First-principles data

Formula & Symmetry & Theory & Volume [Å³/atom] \\
\hline
V$_5$O$_8$ & Pbca & r2SCAN+U & 9.9 \\
YIn$_2$N$_3$ & P6$_3$mc & r²SCAN & 15.4 \\
Ga$_2$ZrO$_3$ & P2$_1$/c & r²SCAN & 13.6 \\
CuVO2 & C2/m & r2SCAN+U & 11.3 \\
CuNiCoSnS$_4$ & P2$_1$ & r2SCAN+rVV10 & 16.5 \\
MnCo$_2$Ir & I$\bar{4}$m2 & r²SCAN & 12.4 \\
AlSi$_3$ & Pmma & r²SCAN & 19.2 \\
IrSb2O5 & Pbcn & r2SCAN+rVV10 & 14.1 \\
Fe4GaAl3 & Im-3m & PBEsol & 11.5 \\
NaSrOsTcO$_6$ & R3 & r²SCAN & 11.7 \\
Au$_2$Hf$_2$O$_5$ & C2 & r²SCAN & 14.0 \\
VPdCuP$_2$ & P2$_1$/m & r2SCAN+rVV10 & 13.6 \\
Na$_3$Li$_3$Cu$_4$CoF$_{21}$ & P1 & r2SCAN+U & 12.6 \\
ZnAlGeN$_3$ & P2$_1$ & r²SCAN & 11.1 \\
CrTa$_{19}$Nb$_4$S$_{16}$ & Pm & r2SCAN+rVV10 & 18.0 \\
Cr$_2$MnGe & Fm$\bar{3}$m & r²SCAN & 13.2 \\